cyclo-[CH(SiI2)CHCHCHCH] on Si-terminated Mo3Si(110) | RPBE//rev-vdW-DF2 (remark: the same calculation in rev-vdW-DF2 missed its lab check) | formation energy ΔEf with respect to gaseous HI, SiH4, CH4 and H2 4.72 eV
amorphous SiO2 with 4.1 OH/nm², reaction O-H* + MoCl5 → O-MoCl4* + HCl at a full inhibitor layer of butylphosphonic acid (bound by BuPO3H2 + OH* → PC4H10O3* + H2O; 3.4 per nm²), less one molecule per cell,, in-plane cell area 1.45 nm² | rev-vdW-DF2//r2SCAN+rVV10 (remark: not checked against measurements; one patch of a glass that a learned potential made; the slab has a lower form) | ΔE_rxn (separated reactants → adsorbed products) -0.74 eV
thermal ALD of Ir on Ir(111) from Ir(MeCp)(chd), then chd, doses: 10 Pa for 2 s then 100 Pa for 10 s, with 5 s purges, chd: 1,3-cyclohexadiene | a mean-field microkinetic model on r2SCAN+rVV10//rev-vdW-DF2 (worse than guessing on published processes) (remark: this model missed its lab check; the model has no sink for the precursor's carbon, so any that stays limits growth; no growth of Ir, with solid C favoured; that may be false, as this functional puts deposition too far uphill) | net Ir deposition per ALD cycle at 200 °C 0.00 atoms/nm² | net Ir deposition per ALD cycle at 300 °C 0.00 atoms/nm² | net Ir deposition per ALD cycle at 400 °C 0.00 atoms/nm²
A15 Nb3Sb, relaxed using the r2SCAN functional | r2SCAN+SOC | resistivity–mean free path product, constant-λ approximation 33.6 ×10⁻¹⁶ Ω m²
unsupported (111) nanosheet comprising 5 cationic layers of m-Hf0.5Zr0.5O2 (P21/c), alternating Hf and Zr planes, 2 H2O adsorbed per 49 Å² cell on each surface | one-shot HSE06 on r2SCAN+rVV10 orbitals and geometries (remark: not checked against measurements; sensitive to the arrangement of H; the k-mesh can miss a band edge) | ionization energy of the surface with the higher vacuum level 7.58 eV | depth of the valence band maximum below the lower of the two surface vacuum levels 7.55 eV | higher-vacuum-level-side electron affinity 2.01 eV | electron affinity (EA) on the lower-vacuum-level side 1.97 eV | calculated band gap (counting any surface states) 5.58 eV
w-AlN:Sc with Sc at 33.3% of cation sites, zero pressure, one Al32Sc16N48 SQS, single-domain state | LDA | e33 2.85 C m⁻² | e31 -0.83 C m⁻² | e15 -0.26 C m⁻² | piezoelectric stress constant e31,f of a clamped thin film -2.99 C m⁻²
CH3(ads) on Ni(111) | detailed balance with unit sticking on optB88-vdW//rev-vdW-DF2 (remark: the same calculation in rev-vdW-DF2 missed its lab check on binding energies) | log10 k_des (s⁻¹) at 200 °C -4.7 | log10 k_des (s⁻¹) at 300 °C -1.0 | log10 k_des (s⁻¹) at 400 °C 1.5
Co(acac)3/SiH3CH3 thermal ALD process for CoSi on CoSi(100) with mixed Co/Si termination, doses: 10 Pa for 2 s then 100 Pa for 10 s, with 5 s purges, acac: acetylacetonate | a mean-field microkinetic model on rev-vdW-DF2 (worse than guessing on published processes) (remark: this model missed its lab check; the model has no sink for the precursor's carbon, so any that stays limits growth; no growth of CoSi, with solid SiO2 favoured; that may be false, as this functional puts deposition too far uphill) | net Co deposition per ALD cycle at 200 °C 0.00 atoms/nm² | net Si deposition per ALD cycle at 200 °C 0.00 atoms/nm²
substitutional Mo atom in the top layer of Cu(110) | r2SCAN+rVV10 on rescaled rev-vdW-DF2 geometries (remark: the same calculation in rev-vdW-DF2 missed its lab check on pure metals; magnetic, but relaxed without spin) | substitution energy of Mo for Cu relative to bulk Mo and bulk Cu 2.78 eV | segregation energy relative to the equivalent site 3.7 Å below the surface (negative if this site is favored) 0.89 eV
wurtzite aluminium nitride, interstitial O (O_i), charge -1, spin 1/2, about Cs symmetry, nucleus: Al with 4 N at 1.77 to 1.91 Å, 1.77 Å from the atom with the most spin | DD-PBE0 on HSE06 geometries (remark: this charge is never the stable one; the isotropic part lacks core polarization) | isotropic hyperfine parameter a for ²⁷Al -28.2 MHz | ²⁷Al anisotropic hyperfine constant b (A∥ = a + 2b) 2.11 MHz
second transition state in the aqueous cleavage of the Si-N bond of Si(NH2)3-NHSiH3 (a cluster model of silicon nitride) by acid hydrolysis with H3O⁺, 3 further explicit waters, etchant at 1 mol/L, associative path; at this point: 3 H transfers | B3LYP-D4/C-PCM | length of the Si–N bond to the leaving group 1.739 angstrom | magnitude of the imaginary vibrational frequency 192 cm⁻¹
gas-phase dissociative electron attachment e⁻ + i-C3F7 → CF3CCF3⁻ + F, parent molecule: heptafluoroisopropyl radical | B2GP-PLYP-D3(BJ)//ωB97X-D3(BJ) (remark: not checked against measurements) | thermochemical onset at 0 K 2.05 eV
Hf0.5Zr0.5O2 (orthorhombic, (100) orientation) on SiO2 (amorphous), Zr atom (bonded to 7 O at 2.03 to 2.26 Å; 5.4 Å from the defect's centre; 6.3 Å into the orthorhombic Hf0.5Zr0.5O2 from the interface) at interstitial H (charge +1; 2.2 Å into the orthorhombic Hf0.5Zr0.5O2 from the interface) in a stack | HSE06 ΔSCF (remark: atoms' shifts narrowly missed their lab check; one small model of the interface; the alloy is an ordered stand-in) | core-level Zr 3d binding-energy shift (relative to the mean line inside the orthorhombic Hf0.5Zr0.5O2 without the defect) 0.15 eV
SiH2Cl2 + Si2Cl6 → SiHCl2SiCl3 + SiHCl3 (silylation, gas phase) | CCSD(T)//ωB97X-D3(BJ) (remark: not checked against measurements) | ΔHr(T = 298 K) 0.8 kJ mol⁻¹
the reaction Ru(acac)3* + O* → Ru(acac)2* + CH3C(O)2CHC(CH3)O* on Ru(10-15), acac: acetylacetonate | r2SCAN+rVV10//rev-vdW-DF2 (remark: this method puts whole depositions too far uphill) | ΔE of reaction with adsorbates at infinite separation -0.84 eV
C-type yttrium(III) oxide, interstitial H (H_i), charge -1, atom: O with 4 Y at 2.21 to 2.29 Å, 2.5 Å from the defect | HSE06 ΔSCF on r2SCAN geometries (remark: such values missed their lab check) | change in oxygen 1s binding energy from its perfect-crystal value -0.39 eV
polar orthorhombic (Pca21) ZrO2 with Y on 6.25% of the cation sites, Ge on 3.12% of the cation sites and compensating vacancies on 1.56% of the O sites, stress-free, one quasi-random Zr29Y2GeO63 cell, single domain, axis 1 the long one and 3 along the polarization as counted from fluorite | HSE06 (remark: not checked against measurements) | piezoelectric strain coefficient d31 -2.3 pm/V | piezoelectric strain coefficient d32 -2.7 pm/V | piezoelectric strain coefficient d15 -0.1 pm/V | piezoelectric strain coefficient d24 10.5 pm/V
process e⁻ + P(SiH3)3 → P(SiH3)2⁻ + SiH3 (DEA, gas phase) | B2GP-PLYP-D3(BJ)//ωB97X-D3(BJ) (remark: not checked against measurements) | thermochemical onset at 0 K 0.88 eV
bare, unpassivated (110) NiAl, O atom (bonded to C; one of 4 alike) of intact adsorbed Mo(CO)6, coverage 1.08 × 10¹⁴ cm⁻² | r2SCAN ΔSCF on r2SCAN+rVV10 geometries (remark: not checked against measurements; at best metastable, as a reacted form is lower) | shift in oxygen 1s binding energy, referred to the vacuum level by adding the adsorbate-free surface's work function, from that of oxygen bonded to carbon in molybdenum hexacarbonyl vapor -2.22 eV | initial-state part of the O 1s shift (relative to O bonded to C in gaseous hexacarbonylmolybdenum, after adding the adsorbate-free surface's work function) 0.20 eV | final-state (screening) part of the O 1s shift (relative to O bonded to C in gaseous hexacarbonylmolybdenum, after adding the adsorbate-free surface's work function) -2.42 eV
amorphous Al2O3 with 7.2 OH groups/nm², surface O atom (bonded to 2 Al, and to Hf of the adsorbate; 1.3 Å below the adsorbate-free surface's top heavy atom) beside the adsorbed product of the step O-H* + HfCl4 → O-HfCl3* + HCl, coverage 0.90 × 10¹⁴ cm⁻² | r2SCAN+rVV10 (remark: one small patch, and a learned potential made the glass; the surface is metastable, as it has a lower form; the product may have lower forms) | O-Al bond length (min) 1.83 angstrom | maximum O–Al bond length 1.90 angstrom | interatomic distance of the O-Hf bond (substrate to adsorbate) 2.03 angstrom
gaseous ZrI, name: zirconium monoiodide | PBE0-D3(BJ)//ωB97X-D3(BJ) (remark: not checked against measurements; a ground state's spin is unsure; probably a little low, as the bonds to iodine come out too short) | vertical electron affinity EA_v 0.96 eV
C dangling bond backed by three Si near the nitrided SiO2/4H-SiC interface on the polar faces, 1.0 Å into the 4H-SiC from interface 2, the C face, (000-1), of 4H-SiC against nitrided SiO2 | r²SCAN (remark: one site in one model; the same calculation in HSE06 failed its lab check) | position of the 0/-1 charge transition level relative to the valence-band maximum of 4H-SiC 1.33 eV
bare Si(111), with adatoms and rest atoms (2×2), Hf atom (in Cl3Hf; bonded to 3 Cl, and to 2 Si of the surface) of reacted HfCl4 (split into Cl3Hf (on Si) and Cl (on Si)), coverage 0.65 × 10¹⁴ cm⁻² | r2SCAN on r2SCAN+rVV10 geometries (remark: the real surface's full reconstruction is left out; other products may be lower; less sure, as electrons probably drifted into a level that the hole pulls down) | atoms-in-molecules (AIM) charge on Hf with the core vacancy present and its charge counted 1.83 e | screening electrons gained by the adsorbate with the core hole (Bader count, which overstates charge transfer) 0.80
zirconium copper germanide (Zr2CuGe4) in Cmcm, DFT-r2SCAN optimised structure, c0 < a0 < b0 | PBEsol + Boltzmann transport with a constant mean free path (remark: not checked against measurements) | transverse Lorentz-force magnetoresistance Δρ/ρ (mean over three axes, B × MFP = 100 T nm) 3.5 % | transverse Lorentz-force magnetoresistance Δρ/ρ (mean over three axes, B × MFP = 1000 T nm) 79 % | three-axis-averaged longitudinal orbital magnetoresistance at Bλ = 100 T·nm 1.7 % | three-axis-averaged longitudinal orbital magnetoresistance at Bλ = 1000 T·nm 21 %